Calculated properties

With r2SCAN meta-GGA, we obtain for Re replacing Sn in LiNbO3-type zinc metastannate in R3c, no. 161 (1 out of 8) (remark: doubtful) a maximum local spin moment of 1.752 μ_B.
With r2SCAN meta-GGA, we obtain for O replacing N (6-fold site) in magnesium boron nitride (Mg3BN3) in P4/mmm, no. 123 (1 out of 24) a calculated largest eigenvalue gap in the neighborhood of the Fermi level of 0.769 eV and a calculated ε(lowest unoccupied) − ε(highest occupied) of 0.000 eV.
Calculations on HfTaNb2C4 in R3m, no. 160 with PET-MAD-S 1.6 (machine-learned potential) yield a lowest ω_opt(Γ) (< 0 if imaginary) of 86.63 1/cm.
With evGW0@r2SCAN, we obtain for Ti substituting for In in InAl4P2As3 in I-4m2 (1 in 5) (remark: doubtful) a calculated largest eigenvalue gap in the neighborhood of the Fermi level of 1.468 eV.
With PET-OMAD-S (machine-learned potential), we obtain for LaY2In3Se6 in C2/m, no. 12 an incompressibility of 40 GPa.
Calculations on a (110)-oriented surface of SrCa2Au in P4mm, no. 99 (film 10.6 angstroms in thickness) with HSE06 hybrid DFT yield a work function Φ of 2.7 eV.
Calculations on a (0001)-oriented surface of MnPt3 in P6_3/mmc, no. 194 (film 4.5 angstroms in thickness) with DFT (PBEsol) yield a surface formation energy of 1.8 J/m2.
With N12-SX, we obtain for a (010)-oriented surface of Ca2MgSbBi in Cmc2_1, no. 36 (film 8.7 angstroms in thickness) an ionization energy of 3.2 eV.
Calculations on Fe4Pd2Pt3 in Fmm2 with HISS (remark: doubtful: it includes the strain energy of another functional's geometry) yield a formation energy referenced to the I4/mmm phases of Fe4Pd5 and Fe4Pt5 of -43.26 meV/atom.
Calculations on a (110)-oriented surface of MgRhCoSi in F-43m, no. 216 (film 4.1 angstroms in thickness) with DFT (PBEsol) yield a work function Φ of 4.2 eV.
With DFT (PBEsol), we obtain for In replacing Al in Sc2Al in P6_3/mmc, no. 194 (In doping level: 25%) a mean density of states in a window of roughly ±0.4 eV centred on EF of 1.137 states/eV per atom.
With HSE06 hybrid DFT, we obtain for ordered Ba0.75Sr0.25O in Cmmm, no. 65 a calculated largest eigenvalue gap in the neighborhood of the Fermi level of 3.423 eV and a calculated ε(lowest unoccupied) − ε(highest occupied) of 3.423 eV.
With HISS, we obtain for a (001)-oriented surface of Cs2IrOCl5 in Cmcm, no. 63 (film 12.9 angstroms in thickness) a CBM depth below vacuum of 4.5 eV.
Calculations on LaPdAuIn in R3m, no. 160 with PET-MAD-S 1.6 (machine-learned potential) yield an incompressibility of 75 GPa.
With HSE06 hybrid DFT, we obtain for ordered Li0.5Na0.5PbBr2.5Cl0.5 in P1, no. 1 an average distance between Br and its 4 nearest neighbours of 2.972 angstrom.
Calculations on a (110) film of WIr2Al (about 10 Å thick, with Cu for the outermost Al) with HSE06 hybrid DFT yield a mean density of states in a window of roughly ±0.2 eV centred on EF of 0.387 states/eV per atom.